DFT results

Calculations on Sn$_2$PtSc$_2$ (C2/m) with r2SCAN yield a density of states at the Fermi energy including spin-orbit interaction of 0.66 per eV per atom.